Simulation summary

r²SCAN+SOC run on Al4CuAg2Ir [No. 156], (11-20) face, 10.5 Å film (remark: doubtful: the cells may differ in a second way, such as a distortion that only some of them made, so their differences needn't come from the stated change) finished: electronic DOS in a window of about ±0.2 eV centered on the Fermi energy = 0.330 states/eV per atom
PBEsol run on B11 TiAg [P4/nmm], (101) surface, 10.8 Å film finished: vacuum work function = 4.21 eV
r2SCAN run on AlWNb2C2 [No. 156], point defect Mo_W (3-fold site), 1 in 8 (remark: doubtful: the cells may differ in a second way, such as a distortion that only some of them made, so their differences needn't come from the stated change) finished: electronic DOS in a window of about ±0.4 eV centered on the Fermi energy = 0.388 states/eV per atom
LDA run on In6GaAs7 [Cm], P substituting for As (site 3 of 7), 1 in 21 (remark: doubtful: it includes the strain energy of another functional's geometry) finished: substitutional energy = -0.03 eV
r2SCAN run on BiCuSrSe3 [No. 11] finished: volume per atom = 26.6 Å³ per atom
LDA run on β-ZrSi [No. 63], point defect Cd_Zr, 12.5% Cd finished: electronic DOS in a window of about ±0.4 eV centered on the Fermi energy = 0.415 states/eV per atom
r²SCAN+D3(BJ) run on AgGaP2S6 [C2], sheet, 2 layers (remark: doubtful) finished: directional harmonic mean hole mass ⟨1/m_h*⟩⁻¹ = 0.812 m₀
r2SCAN run on Mo2Ta2CN [No. 164], (11-20) face, 9.3 Å film finished: vacuum work function = 3.81 eV
HSEsol run on ZnSeF [C2], (100) surface, 17.0 Å film finished: calculated band gap = 2.23 eV
rVV10 run on BeGeN2, (110) film, about 7 Å thick (on the ordered crystal's own axes) finished: E_vac − E_CBM = 4.33 eV
PBEsol+DMFT run on CrHfN [No. 129] finished: largest long-lived d-shell local moment in the paramagnetic state = 0.331 μB, largest instantaneous d-shell magnetic moment = 2.004 μB, quasiparticle mass renormalisation = 1.367
PBEsol run on B2 RuHf, (110) face, 4.5 Å film finished: electronic DOS in a window of about ±0.2 eV centered on the Fermi energy = 0.660 states/eV per atom
BLYP+D3 run on CdGa2GeN4 [I-42m] finished: directional harmonic mean hole mass ⟨1/m_h*⟩⁻¹ = 0.371 m₀
HISS+SOC run on Mg3CaSr2, slab cut parallel to the (110) plane, about 9 Å thick (on the ordered crystal's own axes), with Na for the outermost Ca finished: vacuum work function = 2.79 eV
mBEEF run on SnSi4 [Imma] finished: calculated maximum gap around the Fermi energy = 0.465 eV, calculated E_LUMO − E_HOMO = 0.465 eV
HSE12s run on FeY6Te2 [No. 189] finished: electronic DOS in a window of about ±0.4 eV centered on the Fermi energy = 0.701 states/eV per atom, spin polarization near the Fermi level = 12.56 %, largest local spin magnetic moment μ_spin = 3.140 μB
r2SCAN run on HoTiGe [P4/nmm], (001) surface, 7.6 Å film (remark: doubtful: the cell isn't fully relaxed) finished: electronic DOS in a window of about ±0.2 eV centered on the Fermi energy = 1.769 states/eV per atom, spin polarization near the Fermi level = -82.04 %, largest local spin magnetic moment μ_spin = 3.805 μB
r²SCAN+rVV10 run on Ag5Al [Cmmm] finished: electronic DOS in a window of about ±0.4 eV centered on the Fermi energy = 0.290 states/eV per atom
r²SCAN+rVV10 run on Zn7CaO8 [No. 156], point defect Li_Zn (site 1 of 3), 14.3% Li finished: calculated maximum gap around the Fermi energy = 2.064 eV, calculated E_LUMO − E_HOMO = 0.000 eV
PET-OMAD-S (machine-learned potential) run on Cd3SSe2 [No. 186], (10-10) face, 3.7 Å film finished: γ_surf = 0.28 J/m^2
PBEsol run on AlRu4Ta3 [No. 123], (110) face, 10.8 Å film finished: electronic DOS in a window of about ±0.2 eV centered on the Fermi energy = 0.691 states/eV per atom
HISS+SOC run on ordered Cd0.8Zn0.2S0.8Te0.2 [No. 160], (11-20) face, 4.1 Å film finished: calculated band gap = 3.44 eV
MACE-MPA-0 (machine-learned potential) run on Ni3PtCo2 [No. 12], point defect Pt_Co^{0} (next to 6 Co and 6 Ni), 36-atom cell, from the pure elements finished: energy of formation = -0.32 eV
r2SCAN run on HfZr2SnSe8 [P-3m1], In substituting for Hf, 1 in 4 (remark: doubtful: it includes the strain energy of another functional's geometry) finished: substitutional energy = 3.93 eV